Calculated properties

Task: estimate the LDA result for GaB2N2As (Cm, no. 8).
Answer: a-axis length 9.775 Å, unit-cell edge length b 3.019 Å, c lattice constant 4.387 Å, D_calc 5.480 g/cm³, mean nearest-neighbour distance 1.708 Å and conventional-cell β 114.6 degrees

Task: estimate the GGA-PBE result for a neutral chlorine vacancy (V_Cl) in tetragonal YOCl (24-atom supercell).
Answer: maximum local spin moment 0.071 μ_B